Simulation summary

Task: estimate the PBEsol result for Ta₃VW₄ in P4/mmm.
Answer: volume per atom 16.0 Å³/atom

Task: estimate the r2SCAN result for BaNiSnGe₂ in I4mm.
Answer: volume per atom 22.1 Å³/atom

Task: estimate the MACE-MPA-0 (machine-learned potential) result for VNiGa₂ in P4/mmm.
Answer: volume per atom 13.3 Å³/atom

Q: What does PBEsol give for Au₃Mg₄ in Fmmm?
A: The volume per atom is 18.2 Å³/atom.